{"compound": "interstitial F at the coincidence interface of Al3Sc(111) with N-terminated WC-type TaN(0001)", "system": "most stable site, one solute atom per 0.87 nm², matched at 1:4 surface cells, rotated by 0°, TaN strained by -1.6% and -1.6%", "method": "r2SCAN", "remark": "an idealized interface, with no sites tried inside the TaN", "nearest Al neighbour distance from the F solute [Å]": 1.93, "nearest Sc neighbour distance from the F solute [Å]": 2.05, "nearest N neighbour distance from the F solute [Å]": 2.47, "F solute charge from Bader analysis [e]": -1.03, "F solute Voronoi volume [Å³]": 10.7}